Computed values

[r²SCAN+D3(BJ)] As2TeSeCl2 [P-1] (remark: doubtful: the cell and its end members may not have kept one structure): energy of mixing from AsSeCl and AsTeCl in the C2/m structure = 4.494 meV/atom